Computed values

strontium metasilicate (P-1) by HSE06 -> theoretical least direct gap 6.27 eV